DFT results

Y6Ge3Se2S (C2/m, no. 12) was studied in SevenNet-l3i5 (machine-learned potential), where its lowest optical phonon at the zone centre (negative if imaginary) equals 70.67 cm⁻¹.
CdZn3Se2Te2 (R3m, no. 160) (ε_[11-20] = +2.25%, uniaxial) was studied in Stillinger-Weber (force field), where its lowest optical phonon at the zone centre (negative if imaginary) equals 43.98 cm⁻¹.
Within SevenNet-l3i5 (machine-learned potential), CdLa3O (Pm-3m, no. 221) is found to have a volume of 27 Å³ per atom.
Within GGA-PBEsol, NaRhS2 (R-3m, no. 166) is found to have a hole mass (harmonic mean over directions) of 1.343 m_e, a shear modulus (Hill average) of 36.20 GPa, a Young's modulus (Hill average) of 93.09 GPa, an elastic constant C11 of 164.7 GPa and an elastic constant C12 of 56.12 GPa.
Within TPSS, B1 ZnO (ε_[001] = -1%, uniaxial) is found to have an energy relative to the unstrained cell of 0.784 meV/atom and a uniaxial stress, positive in tension of -1.713 GPa.
Within TASK, K2Ag2ThS4 (C2/m, no. 12) (ε_[100] = +1.6%, uniaxial) is found to have a theoretical smallest direct gap of 2.699 eV.
Within PET-MAD-S 1.6 (machine-learned potential), MgZn4Se3Te2 (Cm, no. 8) (biaxially strained by +1% in the (001) plane) is found to have an energy relative to the unstrained cell of 1.145 meV/atom and a mean in-plane stress, positive in tension of 0.745 GPa.
K2GaH5 (P4/mmm) (on the lattice of K2AlH5) was studied in evGW@r2SCAN, where its theoretical band gap equals 4.0 eV.
Within rSCAN, Al3P2As (P3m1) is found to have a hole mass (harmonic mean over directions) of 0.332 m_e.
Within rVV10, Ta2Se (P4/nmm) is found to have a lowest optical phonon at the zone centre (negative if imaginary) of 43.30 cm⁻¹.
CdHg4Zn3S8 (R3m, no. 160) was studied in Stillinger-Weber (force field) (remark: without LO-TO splitting), where its highest zone-center phonon equals 446 cm⁻¹.
Within HSE06, GaAlBi2 (R3m) is found to have a formation energy of 0.0 eV per atom.
Within EAM (force field), NiCu5 (P2/m, no. 10) (remark: without LO-TO splitting) is found to have a highest zone-center phonon of 285 cm⁻¹.
Within HSE06, GaMoO4F (P4/nmm, no. 129) is found to have a lowest optical phonon at the zone centre (negative if imaginary) of -46.84 cm⁻¹.
Within HSE06, BaCaBeSb2 (Cmc21) (+0.8% biaxial strain in the (100) plane) is found to have a theoretical smallest direct gap of 0.927 eV.
HfZrCO (P4/mmm) was studied in OFR2, where its formation energy equals -1.8 eV per atom.
Sc2InAlN4 (P2/m, no. 10) was studied in r²SCAN, where its volume equals 11 Å³ per atom.
TlCdRhI6 (P312) was studied in HSE06 (remark: without LO-TO splitting), where its highest zone-center phonon equals 206 cm⁻¹.
HfAlSi (P-62m, no. 189) was studied in PET-OMAD-S (machine-learned potential) (remark: without LO-TO splitting), where its highest zone-center phonon equals 402 cm⁻¹.
SnGe9 (I-4m2, no. 119) was studied in optPBE-vdW, where its volume equals 25 Å³ per atom.
In2Al2N3P (Cm, no. 8) (ε_[001] = +1.5%, uniaxial) was studied in HSE06, where its volume equals 15 Å³ per atom.
Sr5BaO6 (C2/m, no. 12) was studied in LDA (VWN), where its theoretical band gap equals 2.9 eV.
Within r2SCAN+rVV10, TiRuNiAl (F-43m) (on the lattice of TiFeNiAl) is found to have a density of states within about 0.2 eV of the Fermi level of 0.618 states/eV per atom, a mean Fermi velocity of 3.559 10⁵ m/s, a spin polarisation near the Fermi level of 1.64 % and a largest spin moment on one atom of 0.268 μB.
Within r²SCAN, Zr2Au2GaAl (P-6m2) is found to have a formation energy of -0.6 eV per atom.